Calculated properties

## In2Al3NAs4 (#8)
r²SCAN results
remark: doubtful: the gap is so narrow that the bands may be inverted
hole mass (harmonic mean over directions): 0.393 m_e

## K2CuCl4 (#123)
r²SCAN+rVV10 results
remark: not the ground state; doubtful
hole mass (harmonic mean over directions): 1.808 m_e